formula & space group & system & functional & remark & result \\
\hline
zircon-type hafnium(IV) silicate & - & Ti_{Hf} & HSE06 hybrid DFT & shallow levels aren't counted & highest stable q 1 e; lower limit of the stable charge-state range -2 e \\
β-trisilicon tetranitride & P63/m, hexagonal & Mg_{Si}-Mg_{Si} & HSE06 hybrid DFT & the host may rearrange around Mg_Si–Mg_Si(+1); a lower state of Mg_Si–Mg_Si(+1) may be missing; shallow levels aren't counted & highest stable q 1 e \\
zinc-blende ZnSe & F-43m & interstitial H & HSE06 hybrid DFT & shallow levels aren't counted & highest stable q 1 e; lower limit of the stable charge-state range -1 e \\
baddeleyite-type hafnium(IV) oxide & - & F_{i}-Ba_{Hf} & HSE06 hybrid DFT & Ba_Hf–F_i can rearrange into a lower defect; shallow levels aren't counted & highest stable q 0 e; lower limit of the stable charge-state range -3 e \\